Fr2HgF2Cl2(1 0 0) slab [I4/mmm, No. 139], 5.0 Å slab by r²SCAN => ionization potential (IP) 5.89 eV
ordered Sn0.25Ge0.75(11-20) slab [R3m, No. 160], slab thickness 8.3 Å, H-passivated by optB86b-vdW => ionization potential (IP) 4.54 eV
Cs4RbCuSb2 [R-3m], (10-10) surface, 9.1 Å film by r²SCAN => ionization potential (IP) 1.41 eV
GaAl3P3As(11-20) slab [P3m1, No. 156], 9.7 Å slab by GGA-PBEsol => ionization potential (IP) 5.61 eV
La2PdO2(1 0 1) slab [I4/mmm, No. 139], 11.3 Å slab by HSE06 => ionization potential (IP) 2.00 eV
SrSn2Te3(1 1 0) slab [Pmc21, No. 26], 12.1 Å slab by BEEF-vdW => ionization potential (IP) 4.69 eV
Sr2GaNbO6 [I4/m], (100) surface, 8.3 Å film by GGA-PBEsol => ionization potential (IP) 5.86 eV
SnSi3CGe3(11-20) slab [R3m, No. 160], 7.6 Å slab by r²SCAN => ionization potential (IP) 4.89 eV
Ba2SbSnP [P21/m], (100) surface, 7.4 Å film by HSE06 => ionization potential (IP) 3.10 eV
zinc(II) oxide(1 1 0) slab [I4cm, No. 108], 4.5 Å slab by GGA-PBEsol => ionization potential (IP) 5.78 eV [expt.: ZnO (P63mc): ionisation energy = 7.3 eV (n-type, photoelectric emission)]
SiSbTe3 [R-3, No. 148], 2D slab, 4 ML by HSE06+D3 => ionization potential (IP) 4.96 eV
ZrPtSSe3 [Pm, No. 6], 2D slab, 1L by r2SCAN+D3(BJ)-ATM (remark: doubtful) => ionization potential (IP) 5.71 eV
RbTlAu2I4(0 0 1) slab [I222, No. 23], 8.7 Å slab by optB88-vdW (remark: doubtful: the result may owe much to the strain of another method's geometry) => ionization potential (IP) 5.93 eV
Bi2InO4F(0 1 0) slab [C2/m, No. 12], 3.4 Å slab by vdW-DF-cx => ionization potential (IP) 6.32 eV
RbCaSb(1 0 0) slab [P4/nmm, No. 129], 8.0 Å slab by r²SCAN => ionization potential (IP) 3.58 eV
Cd2CuP2O8(0 0 1) slab [P-1, No. 2], 13.0 Å slab by HISS => ionization potential (IP) 8.52 eV
GeBi2S4 [R-3m, No. 166], 2D slab, 1L by HLE17 => ionization potential (IP) 7.70 eV
CsCaMnCl6(1 0 0) slab [C2, No. 5], 6.9 Å slab by HSE06 => ionization potential (IP) 8.04 eV
Cs2NaCrF6(1 1 0) slab [Fm-3m, No. 225], 6.1 Å slab by GGA-PBEsol => ionization potential (IP) 4.07 eV
PoSbBr [P3m1, No. 156], 2D slab, 2 ML by TPSS (remark: doubtful) => ionization potential (IP) 6.33 eV
YScAl2N4(11-20) slab [R3m, No. 160], 7.8 Å slab by vdW-DF3-opt1 => ionization potential (IP) 3.80 eV
CsAsH [C2/m], (010) surface, 14.1 Å film by GGA-PBEsol => ionization potential (IP) 2.57 eV
SrSO3 [P21/m], (010) surface, 5.3 Å film by HSE06@PBE => ionization potential (IP) 6.74 eV
MgZnSi2O6(0 0 1) slab [C2/c, No. 15], 9.9 Å slab by r2SCAN+D3(BJ) => ionization potential (IP) 6.75 eV
ZrPbO4(1 1 0) slab [I41/a, No. 88], 5.5 Å slab by SOGGA => ionization potential (IP) 5.82 eV
SnZnTe2 [P63mc], sheet, 2 layers by rVV10 (remark: doubtful) => ionization potential (IP) 5.73 eV
NaAlSe2(1 0 0) slab [I4/mcm, No. 140], 11.3 Å slab by r²SCAN => ionization potential (IP) 6.39 eV
Cs2TeCl4Br2(1 0 0) slab [I4/mmm, No. 139], 15.1 Å slab by LDA => ionization potential (IP) 6.48 eV
tetragonal cesium perrhenate(0 0 1) slab [I41/amd, No. 141], 14.7 Å slab by GGA-PBEsol => ionization potential (IP) 7.42 eV
CdSiN2(0 1 0) slab [Pna21, No. 33], 10.0 Å slab by HSE06 => ionization potential (IP) 6.19 eV
ordered In0.2Ga0.8As(1 0 0) slab [I-4m2, No. 119], 6.1 Å slab by r2SCAN+rVV10 => ionization potential (IP) 5.09 eV
HfSnS3Se(1 1 0) slab [Imm2, No. 44], 15.6 Å slab by HSE12s => ionization potential (IP) 6.68 eV